1. Ti2SnN [R3m]: DFT-r2SCAN total DOS at the Fermi energy calculated with SOC 0.54 per eV per atom
2. RaAl4 [I4/mmm]: DFT-r2SCAN total DOS at the Fermi energy calculated with SOC 0.23 per eV per atom
3. orthorhombic Ba2ZnSb [Amm2]: r²SCAN+rVV10 total DOS at the Fermi energy calculated with SOC 0.46 per eV per atom
4. tetragonal Ti4Pd4Au [I4/mmm]: DFT-r2SCAN total DOS at the Fermi energy calculated with SOC 0.90 per eV per atom